DFT results

[HSE] V4PdSi5 [P4/mmm]: calculated band gap Eg = 0.00 eV
[LDA] Sc3Ir2Cu [P4/mmm]: cell volume per atom = 16.0 Å3/atom
[GGA-PBEsol] Na6OTe2 [P-3m1]: cell volume per atom = 23.1 Å3/atom
[SevenNet-l3i5 (machine-learned potential)] In2PbBr2I2 [C2/m] (remark: without LO-TO splitting): highest-frequency Γ mode without LO–TO splitting = 102 cm^-1